First-principles data

Compound  Symmetry  Theory  Remark  Mean distance from the Al site to its 6 nearest neighbours [Å]
Al4Se3STe2  C2  HSE  doubtful: the result may have an error that comes from the set-up or the analysis  2.671
AlScIn₂N₄  P2/m, no. 10  r²SCAN  -  2.146
strontium aluminum tantalate  C2/m, no. 12  GGA-PBEsol  -  1.910
Li2YAlSeS3  Pm  r²SCAN  -  2.534